DFT results

Q: What does HSE06 give for TiAs in P6̄m2 (ε_biax = -1% in the (0001) plane)?
A: The DOS near EF (about ±0.2 eV) is 0.205 states/eV per atom, the spin polarization P close to the Fermi level is 15.63 %, the largest atomic spin magnetic moment is 0.703 μB, the energy difference ΔE with respect to the unstrained lattice is 2.133 meV/atom and the average in-plane stress (σxx + σyy)/2 (tensile > 0) is -2.088 GPa.

Q: What does r²SCAN give for monoclinic Ag₂CO₃ (ε_biax = -1.5% in the (010) plane)?
A: The calculated energy gap is 0.77 eV.
As measured, unstrained Ag2CO3 (monoclinic, P21/m) has a band gap of 2.5 eV.

Task: estimate the PBEsol result for Cu₁₀InSn in C2/m (ε_biax = -0.8% in the (010) plane).
Answer: cell volume per atom 12.8 Å3/atom

Q: What does r²SCAN give for TiNb₂C₂ in R3̄m?
A: The DOS near EF (about ±0.2 eV) is 0.259 states/eV per atom, the unscreened plasma energy averaged over polarisation directions is 3.378 eV, the free-carrier plasma energy in the ab plane is 3.480 eV, the Drude plasma energy ħω_p along the c axis is 3.166 eV, the direction-averaged resistivity scaling figure of merit (ρ0λ) is 23.14 10⁻¹⁶ Ω m² and the ρ0λ within the basal plane is 22.34 10⁻¹⁶ Ω m².

Q: What does GFN1-xTB (tight binding) give for TiSi₃C₄ in R3m?
A: The cell volume per atom is 11.3 Å3/atom.

Task: estimate the r²SCAN result for ordered LaAl₁.₅Ga₀.₅ in Pmm2 (remark: doubtful).
Answer: DOS near EF (about ±0.2 eV) 0.553 states/eV per atom

Q: What does LDA give for MgPd2Ga in P4/mmm?
A: The DOS near EF (about ±0.2 eV) is 0.443 states/eV per atom and the average vF is 6.388 10⁵ m/s.

Q: What does r²SCAN give for zinc-blende CdSe in F-43m?
A: The a-axis length is 6.138 Å, the density is 5.497 g cm⁻³, the mean NN distance is 2.658 Å, the shortest Se–neighbor distance in the first coordination shell is 2.658 Å and the largest Se–ligand distance in the first coordination shell is 2.658 Å.
Experimentally, it has a = 6.078 Å (zinc blende, parallel to surface, X-ray diffraction) and a density of 5.74 g/cm³ (zincblende, 300 K).

Q: What does HSE06 give for NaLiV2S4 in P-3m1?
A: The lowest zone-centre optic mode frequency (negative when imaginary) is 67.50 cm^-1.

Task: estimate the PBEsol result for ScCu2Ga in P4/mmm (remark: without LO-TO splitting).
Answer: highest phonon wavenumber at q = 0 (without LO–TO splitting) 244 cm^-1

Q: What does PET-OMat-S (machine-learned potential) give for KNa₂ZnH₅ in Immm (remark: without LO-TO splitting)?
A: The highest phonon wavenumber at q = 0 (without LO–TO splitting) is 1127 cm^-1.

Task: estimate the vdW-DF3-opt1 result for Hf₅BN₄ in I4/m (P = 3 GPa).
Answer: cell volume per atom 11.8 Å3/atom

Task: estimate the HSE06 result for CaRu₂S₂O₄ in C2 (remark: doubtful).
Answer: total magnetic moment per atom 0.00 μB per atom

Q: What does HISS give for Rb₃CrO₃F₃ in R3?
A: The conduction-band effective mass is 2.87 m_e.

Task: estimate the PBEsol result for Mg₃AsBr₃ in Pm.
Answer: directionally averaged hole effective mass (harmonic mean) 0.490 m_e, G_VRH 6.64 GPa, E_Hill 17.27 GPa, polycrystalline Poisson's ratio ν (Hill average) 0.301 and polycrystalline longitudinal sound velocity 2.797 km/s

Q: What does PBEsol give for Au₃NbSe₃Te in R3m (remark: without LO-TO splitting)?
A: The highest phonon wavenumber at q = 0 (without LO–TO splitting) is 270 cm^-1.